{"formula": "monoclinic Cd1 Cl5 Co1 K1", "sg": "C2/c", "xc": "r2SCAN+U+rVV10", "number of 3p electrons per potassium atom in filled states": 6.0, "K 3p-band center vs. VBM (occupied states) [eV]": -11.43, "number of 4d electrons per cadmium atom in filled states": 10, "Cd 4d-band center vs. VBM (occupied states) [eV]": -6.73, "number of 3d electrons per cobalt atom in filled states": 7.2, "Co 3d-band center vs. VBM (occupied states) [eV]": -2.75}
{"formula": "Zr2TiNi4P4", "sg": "Pm", "xc": "r²SCAN", "number of 3p electrons per phosphorus atom in filled states": 3.8, "centre of gravity of the occupied P 3p states with respect to the Fermi energy [eV]": -4.64}
{"formula": "monoclinic Cu4 La3 Ru2", "sg": "C2/m", "xc": "r²SCAN", "number of 5d electrons per lanthanum atom in filled states": 2.2, "centre of gravity of the occupied La 5d states with respect to the Fermi energy [eV]": -2.32, "number of 4f electrons per lanthanum atom in filled states": 0.2, "centre of gravity of the occupied La 4f states with respect to the Fermi energy [eV]": -1.67, "number of 4d electrons per ruthenium atom in filled states": 7.6, "centre of gravity of the occupied Ru 4d states with respect to the Fermi energy [eV]": -1.66}
{"formula": "TaNi2Te3", "sg": "P21/m", "xc": "r2SCAN+rVV10", "number of 3d electrons per nickel atom in filled states": 8.9, "centre of gravity of the occupied Ni 3d states with respect to the Fermi energy [eV]": -1.93, "number of 5d electrons per tantalum atom in filled states": 4.1, "centre of gravity of the occupied Ta 5d states with respect to the Fermi energy [eV]": -2.86, "number of 5s electrons per tellurium atom in filled states": 1.8, "centre of gravity of the occupied Te 5s states with respect to the Fermi energy [eV]": -11.65}
{"formula": "rhombohedral O12 Pb1 Rb2 U3", "sg": "R-3m", "xc": "r²SCAN", "number of 6d electrons per uranium atom in filled states": 1.7, "U 6d-band center vs. VBM (occupied states) [eV]": -3.04, "number of 5f electrons per uranium atom in filled states": 2.4, "U 5f-band center vs. VBM (occupied states) [eV]": -1.80, "number of 2p electrons per oxygen atom in filled states": 4.6, "O 2p-band center vs. VBM (occupied states) [eV]": -1.97}
{"formula": "monoclinic Ag6 Pd1 Pt2", "sg": "C2/m", "xc": "r²SCAN", "number of 4d electrons per palladium atom in filled states": 9.6, "centre of gravity of the occupied Pd 4d states with respect to the Fermi energy [eV]": -2.07, "number of 5d electrons per platinum atom in filled states": 9.2, "centre of gravity of the occupied Pt 5d states with respect to the Fermi energy [eV]": -2.47, "number of 4d electrons per silver atom in filled states": 9.9, "centre of gravity of the occupied Ag 4d states with respect to the Fermi energy [eV]": -4.51}
{"formula": "orthorhombic Fr2 In1 Na1 Sb2", "sg": "Ibam", "xc": "r2SCAN+rVV10", "number of 5s electrons per indium atom in filled states": 1.2, "In 5s-band center vs. VBM (occupied states) [eV]": -5.38, "number of 5p electrons per indium atom in filled states": 1.9, "number of 5s electrons per antimony atom in filled states": 1.7, "Sb 5s-band center vs. VBM (occupied states) [eV]": -8.28, "number of 5p electrons per antimony atom in filled states": 4.2}
{"formula": "triclinic C12H12BF2N3O", "sg": "P-1", "xc": "r2SCAN+rVV10", "number of 2p electrons per oxygen atom in filled states": 4.6, "O 2p-band center vs. VBM (occupied states) [eV]": -4.68, "number of 2p electrons per nitrogen atom in filled states": 3.6, "N 2p-band center vs. VBM (occupied states) [eV]": -3.95, "number of 2p electrons per fluorine atom in filled states": 5.5, "F 2p-band center vs. VBM (occupied states) [eV]": -4.34}
{"formula": "tetragonal Al1 Ni7 P2", "sg": "I4/mmm", "xc": "r²SCAN", "number of 3d electrons per nickel atom in filled states": 8.9, "centre of gravity of the occupied Ni 3d states with respect to the Fermi energy [eV]": -2.36, "number of 3p electrons per aluminum atom in filled states": 2.5, "centre of gravity of the occupied Al 3p states with respect to the Fermi energy [eV]": -4.15, "number of 3p electrons per phosphorus atom in filled states": 3.9, "centre of gravity of the occupied P 3p states with respect to the Fermi energy [eV]": -5.86}
{"formula": "monoclinic Cu1 F8 K2 Rb1", "sg": "P2/m", "xc": "r²SCAN", "number of 4p electrons per rubidium atom in filled states": 6.0, "Rb 4p-band center vs. VBM (occupied states) [eV]": -6.92, "number of 3p electrons per potassium atom in filled states": 6.0, "K 3p-band center vs. VBM (occupied states) [eV]": -9.56, "number of 3d electrons per copper atom in filled states": 8.6, "Cu 3d-band center vs. VBM (occupied states) [eV]": -4.18}
{"formula": "In7GaO12", "sg": "C2/c", "xc": "r²SCAN", "number of 5s electrons per indium atom in filled states": 0.5, "In 5s-band center vs. VBM (occupied states) [eV]": -4.56, "number of 5p electrons per indium atom in filled states": 0.7, "In 5p-band center vs. VBM (occupied states) [eV]": -2.77, "number of 4s electrons per gallium atom in filled states": 0.5, "Ga 4s-band center vs. VBM (occupied states) [eV]": -5.27}
{"formula": "cubic Ir1 Mg6 Pt1 Sr2", "sg": "Fm-3m", "xc": "r²SCAN", "number of 5d electrons per iridium atom in filled states": 8.9, "centre of gravity of the occupied Ir 5d states with respect to the Fermi energy [eV]": -2.43, "number of 5d electrons per platinum atom in filled states": 9.6, "centre of gravity of the occupied Pt 5d states with respect to the Fermi energy [eV]": -3.58}
{"formula": "orthorhombic In1 La3 Mg1", "sg": "Cmcm", "xc": "r²SCAN", "number of 5d electrons per lanthanum atom in filled states": 2.4, "centre of gravity of the occupied La 5d states with respect to the Fermi energy [eV]": -1.19, "number of 4f electrons per lanthanum atom in filled states": 0.1, "centre of gravity of the occupied La 4f states with respect to the Fermi energy [eV]": -0.74, "number of 5s electrons per indium atom in filled states": 1.2, "centre of gravity of the occupied In 5s states with respect to the Fermi energy [eV]": -5.34}
{"formula": "ScZr2In", "sg": "Cmcm", "xc": "r²SCAN", "number of 3d electrons per scandium atom in filled states": 1.8, "centre of gravity of the occupied Sc 3d states with respect to the Fermi energy [eV]": -1.24, "number of 4d electrons per zirconium atom in filled states": 3.1, "centre of gravity of the occupied Zr 4d states with respect to the Fermi energy [eV]": -1.29, "number of 5s electrons per indium atom in filled states": 1.2, "centre of gravity of the occupied In 5s states with respect to the Fermi energy [eV]": -6.08}
{"formula": "tetragonal Nb2 Sn1 Ti1", "sg": "P4_2/mmc", "xc": "r²SCAN", "number of 5p electrons per tin atom in filled states": 3.0, "centre of gravity of the occupied Sn 5p states with respect to the Fermi energy [eV]": -3.14}
{"formula": "monoclinic C1 La8 Ru2", "sg": "C2/m", "xc": "r²SCAN", "number of 5d electrons per lanthanum atom in filled states": 2.1, "centre of gravity of the occupied La 5d states with respect to the Fermi energy [eV]": -1.45, "number of 4f electrons per lanthanum atom in filled states": 0.2, "centre of gravity of the occupied La 4f states with respect to the Fermi energy [eV]": -1.45, "number of 4d electrons per ruthenium atom in filled states": 7.4, "centre of gravity of the occupied Ru 4d states with respect to the Fermi energy [eV]": -2.05}